First-principles data

Calculations on rhombohedral MgPbZn3S5 (No. 160) with DFT-LDA yield a calculated band gap of 0.68 eV.

With HSE06@PBE, we obtain for AsB3O6 (C2) (+1% uniaxial strain along [001]) a calculated band gap of 6.12 eV.